Calculated properties

Si diffusion via vacancies in RhAl (rhodium aluminide) (Pm-3m) (starting from Si_Rh + V_Rh, lowest-energy pair with Si moved to the Al site) was studied in PBEsol on r2SCAN geometries (remark: not checked against measurements; the host rearranges differently round the pair and the lone vacancy), where its binding energy of the solute–vacancy pair (positive values mean binding) equals 0.13 eV.